Q: What does DFT-PBEsol give for HfTi3 (Cmcm)?
A: The resistivity at 300 K is 57 μΩ cm.

Task: estimate the DFT (r2SCAN) result for Al4Ga3Sr2Zn (P-4m2).
Answer: resistivity at 300 K 22 μΩ cm

Task: estimate the DFT (r2SCAN) result for Al2Mo5W (P-4m2).
Answer: resistivity at 300 K 23 μΩ cm

Task: estimate the DFT-PBEsol result for Al3Hf3IrSi2 (P-62m).
Answer: resistivity at 300 K 128 μΩ cm

Task: estimate the DFT-PBEsol result for MgNbZn2 (P4/mmm) (with the lattice vectors of NbZn2Al).
Answer: resistivity at 300 K 12 μΩ cm

Q: What does DFT (r2SCAN) give for Ta5W (Cmmm)?
A: The resistivity at 300 K is 16 μΩ cm.

Q: What does DFT (r2SCAN) give for LaTiAlGe2 (I-4m2) (remark: doubtful)?
A: The resistivity at 300 K is 94 μΩ cm.

Task: estimate the DFT (r2SCAN) result for MoNbPtRu (Pmmm).
Answer: resistivity at 300 K 12 μΩ cm